r2SCAN+D3(BJ) run on CsHf2Br9 (space group P2/c), Te substituting for Br (site 2 of 5), 1 in 36 (remark: doubtful: it includes the strain energy of another functional's geometry) finished: energy of substitution = 2.82 eV
r2SCAN+rVV10 run on Sc₂CoAl₃ (space group P6₃/mmc), neutral Al-on-Co antisite defect, 36-atom cell, μ_i = μ_i(pure element) (remark: doubtful: it includes the strain energy of another functional's geometry) finished: defect formation energy = 0.18 eV